DFT results

Formula & Space group & Case & Theory & Remark & Result \\
\hline
bare Pt(111) as against amorphous SiO$_2$ with 4.1 × 10¹⁴ OH/cm² & - & initial uptake of tricarbonyl(trimethylenemethane)ruthenium after the inhibitor aniline (100 Pa; a full layer wherever it stays), precursor partial pressure 10 Pa & transition-state theory on r²SCAN+rVV10 (no better than guessing on published processes) & this method missed its lab check on sticking probabilities; first steps on ideal surfaces, not a film's selectivity; one patch of a glass that a learned potential made; the reference surface relaxed to a lower form; the slab has a lower form; this approach missed its lab check on selectivity & log10 of the uptake rate on Pt(111) over that on SiO2 (150 °C) 6.7 \\
HgLaPd & P$\bar{6}$2m & cell and coordinates from the r²SCAN meta-GGA & r²SCAN + spin-orbit coupling & - & ballistic conductance per area (across the (0001) plane) 0.521 ×10¹⁵ S/m²; ballistic conductance per area (across the (10-10) plane) 0.302 ×10¹⁵ S/m²; ballistic conductance per area (across the (11-20) plane) 0.302 ×10¹⁵ S/m²; ballistic conductance per area (across the (10-11) plane) 0.483 ×10¹⁵ S/m² \\
H-terminated Si(110) except at the reaction site & - & reaction Si2H5* → SiH* + SiH4(g) (elimination from an adsorbed fragment; the group's SiH3 leaves with one of its own H atoms) at two bonded surface atoms (Ge-Si2H5 and Ge-H), 1.25 nm² surface cell & RPBE//r²SCAN+rVV10 & not checked against measurements & reaction energy (to the separated products) 1.59 eV \\
4H-SiC/SiO$_2$ heterostructure formed on the polar faces (model no. 2) & - & C atom (bonded to 4 Si at 1.88 to 1.98 Å; 2.0 Å from the defect's centre; 1.3 Å into the 4H-SiC from the interface at the Si face (0001) of 4H-SiC) at a Si dangling bond (backed by three C) (charge -1; 0.5 Å into the 4H-SiC from the interface at the Si face (0001) of 4H-SiC) in a stack & r²SCAN ΔSCF on HSE06 geometries & atoms' shifts narrowly missed their lab check; one small model of the interface & core-level C 1s binding-energy shift (relative to the mean line inside the 4H-SiC without the defect) -0.64 eV \\
isolated system of one neutral helium atom and one neutral silver atom & - & lowest-energy electronic state found & scalar-relativistic r²SCAN & - & highest occupied orbital energy (0.7 Å apart) -3.60 eV; highest occupied orbital energy (0.8 Å apart) -3.68 eV; highest occupied orbital energy (0.9 Å apart) -3.75 eV; highest occupied orbital energy (1 Å apart) -3.82 eV; highest occupied orbital energy (1.1 Å apart) -3.88 eV; highest occupied orbital energy (1.2 Å apart) -3.93 eV \\
Si$_2$H$_6$(ads) → 2 SiH$_3$(ads) on Mo(110) with 7.1 preadsorbed F atoms per nm² & - & surface cell area 1.12 nm² & rev-vdW-DF2 & the layer rearranges into a higher form than its reference, and a lower one may exist; further bonds break past the saddle & Si-Si distance in the transition state (breaking bond) 3.52 Å; magnitude of the transition state's imaginary frequency (rigid slab) 63 cm-1; net Bader charge on the adsorbate in the transition state -0.47 e; zero-point correction to the forward barrier -0.01 eV \\
Si$_2$N$_2$O in non-crystalline form & - & reaction Si-O + H2 → Si-H + H-O of one molecule with one Si-O bond, single site chosen for low product energy, bond length: 1.68 Å, attacked Si coordination: 3 O + 1 N, leaving O coordination: 2 Si, bond angle at that O: 89° & r²SCAN+rVV10 & a learned potential made the glass; other bonds change too & zero-point correction to the reaction energy (from the free gas and the empty glass) 0.27 eV \\
Si3Ge (P-4m2) with B on 4.17% of the Si sites (1.5×10²¹ cm⁻³) & - & ordered alloy, periodic array of neutral dopants, site beside 4 Si, at the undoped r2SCAN lattice, site symmetry -42m, no spin-orbit coupling & r2SCAN & the same calculation in HSE06 missed its lab check; another form is close in energy, and other methods may prefer it & theoretical change in the band gap on doping (between the host-like band edges) -0.097 eV \\